First-principles data

an O vacancy near the interface of amorphous Al2O3 on monolayer WSe2, 4.3 Å into the amorphous Al2O3 from interface 2, at a site bonded to 3 Al by HSE06+D3(BJ) (remark: one site in one model; this method missed its lab check) -> isotropic hyperfine coupling constant A_iso of the 27Al nucleus with the most spin density, charge state +1 628.6 MHz